{"compound": "amorphous SiO2 with 4.1 OH per nm²", "system": "reaction O-H* + O-InCl2* → (O)2InCl* + HCl (later ligand exchange; following O-H* + InCl3 → O-InCl2* + HCl; the grafted In is bonded to one O and one OH of the surface), 1.45 nm² cell", "method": "r2SCAN+rVV10", "remark": "may be largely strain; one patch of a glass that a learned potential made", "length of the new In-O bond in the product [Å]": 2.07}